First-principles data

W4S5Se3 (P3m1), -3% biaxial strain in the (0001) plane by DFT-LDA => mean electron mass 0.48 electron masses
nickeline (AsNi), -3% biaxial strain in the (0001) plane, other dimensions held by GGA-PBEsol (remark: without LO-TO splitting) => top optical phonon 307 cm⁻¹
As6Ga2In5P (R3m), -1.5% biaxial strain in the (0001) plane by GGA-PBEsol => energy relative to the unstrained cell 4.811 meV/atom, mean in-plane stress, positive in tension -1.946 GPa
2H-S2Sn (P-3m1) by GW (G0W0@PBE) => calculated band gap 2.05 eV [observed: band gap = 2.31 eV]